Calculated properties

Crystal & Symmetry & Theory & Volume per atom [Å³ per atom] \\
\hline
Pb3Zn2Te5 & R3m, no. 160 & r²SCAN+rVV10+SOC & 33 \\